Formula; System; Theory; Remark; Energy change on ligand uptake [eV]
fluorinated β-Ga2O3(010) with 11.6 F/nm²; reaction Ga* + F* + HCl(g) → GaCl* + HF(g) at a top Ga atom (originally bonded to 3 F and 2 O), 1.37 nm² surface cell; RPBE//r2SCAN+rVV10; "not checked against measurements; the surface is metastable, as it has a lower form"; -0.22
Rh(111) with an adatom; reaction Rh(hfac)2* + Hhfac(g) → Rh(hfac)3* + 0.5 H2(g) at the added Rh atom (originally bonded to 3 Rh), 1.55 nm² cell; rev-vdW-DF2//r2SCAN+rVV10; "not checked against measurements; a state may be metastable; crowded by its periodic images; its electronic state is in doubt; r2SCAN+rVV10's magnetism here may be an artefact"; -0.48
fluorinated α-Al2O3(0001), with 15.3 F per nm²; reaction Al* + CH3CN(g) → Al(CH3CN)* at a top Al atom (originally bonded to 3 O and 3 F), 1.37 nm² cell; r2SCAN+rVV10; "not checked against measurements; a state may be metastable"; 1.13
amorphous HfF4; reaction Hf(HCOO)2* + F* + HCOOH(g) → Hf(HCOO)3* + HF(g) at a top Hf atom (originally bonded to 6 F), 1.39 nm² surface cell; r2SCAN+rVV10; "not checked against measurements; one site of one small amorphous model"; -0.16
MgF2 (110); reaction Mg* + DME(g) → Mg(DME)* (DME = 1,2-dimethoxyethane) at a top Mg atom (originally bonded to 5 F), 1.58 nm² surface cell; rev-vdW-DF2//r2SCAN+rVV10; not checked against measurements; -1.81
a-HfO2 surface, F surface density 6.7 nm⁻²; reaction Hf* + F* + HBr(g) → HfBr* + HF(g) at a top Hf atom (originally bonded to 5 F and 1 O), 1.19 nm² surface cell; HSE06-D3(BJ)//r2SCAN+rVV10; "not checked against measurements; one patch of a glass that a learned potential made; the surface is metastable, as it has a lower form"; -0.06
a-SiO2 surface, F surface density 4.1 nm⁻²; reaction Si* + F* + CH3OH(g) → Si(OCH3)* + HF(g) at a top Si atom (originally bonded to 3 O and 1 F), 1.45 nm² surface cell; rev-vdW-DF2//r2SCAN+rVV10; "not checked against measurements; one patch of a glass that a learned potential made"; 0.28
α-AlF3(01-12) with one added AlF3 unit; reaction Al* + F* + HI(g) → AlI* + HF(g) at the added Al atom (originally bonded to 5 F), 1.92 nm² cell; rev-vdW-DF2//r2SCAN+rVV10; not checked against measurements; 0.50
uncovered monoclinic HfO2 (-111); reaction Hf(acnac)2* + Hacnac(g) → Hf(acnac)3* + H* (on O) (acnac = 4-iminopent-2-en-2-olate) at a top Hf atom (originally bonded to 6 O), 1.31 nm² surface cell; ωB97M-V//r2SCAN+rVV10; "not checked against measurements; a state may be metastable; crowded by its periodic images; the last uptake includes an O atom's return to its site"; -0.77
HfF4(100); reaction HfBr3* + F* + SiBr4(g) → HfBr4* + SiFBr3(g) at a top Hf atom (originally bonded to 6 F), 1.52 nm² cell; rev-vdW-DF2//r2SCAN+rVV10; "not checked against measurements; a state may be metastable"; 0.27
clean In2O3(111) slab with the bixbyite structure; reaction In* + Hacac(g) → In(acac)* + H* (on O) at a top In atom (originally bonded to 5 O), 1.78 nm² surface cell; HSE06-D3(BJ)//r2SCAN+rVV10; "not checked against measurements; a state may be metastable"; -2.15
LaF3 (0001); reaction La(C2H5)* + F* + Zn(C2H5)2(g) → La(C2H5)2* + ZnF(C2H5)(g) at a top La atom (originally bonded to 9 F), 1.33 nm² surface cell; RPBE//r2SCAN+rVV10; "not checked against measurements; a state may be metastable"; 2.13
ZnCl2(100) (δ polymorph); reaction Zn* + PMe3(g) → Zn(PMe3)* at a top Zn atom (originally bonded to 4 Cl), 1.82 nm² surface cell; RPBE//r2SCAN+rVV10; not checked against measurements; -0.26
GaF3(01-12), fivefold site; reaction Ga* + F* + CH3OH(g) → Ga(OCH3)* + HF(g) at a top Ga atom (originally bonded to 5 F), 2.01 nm² surface cell; RPBE//r2SCAN+rVV10; not checked against measurements; 0.07
rutile-structured SnO2(110) after surface fluorination to 9.3 F/nm²; reaction Sn* + F* + Sn(acac)2(g) → Sn(acac)* + SnF(acac)(g) at a top Sn atom (originally bonded to 5 O and 1 F), 1.29 nm² surface cell; rev-vdW-DF2//r2SCAN+rVV10; "not checked against measurements; sensitive to the slab's thickness"; -0.10
(100) crystal plane of beta-phase ZrF4, as a surface; reaction Zr* + F* + Hacac(g) → Zr(acac)* + HF(g) at a top Zr atom (originally bonded to 6 F), 1.54 nm² surface cell; ωB97M-V//r2SCAN+rVV10; not checked against measurements; -1.19